Computed values

We ran HSE06 on r²SCAN+rVV10 geometries on a c-HfO₂ (100) slab in vacuum (Fm-3m, 6 cation layers) (with 2 H2O taken up on each face per 25 Å² cell) (remark: not checked against measurements; the film left that phase as it relaxed, and what it became depends on the search) and found that its slab energy in excess of the bulk crystal and free H₂O at 0 K, divided by the total area of both surfaces is -0.506 J/m² and its E_rel w.r.t. monoclinic P21/c bulk and H₂O(g) at 0 K is 103.5 meV per cation.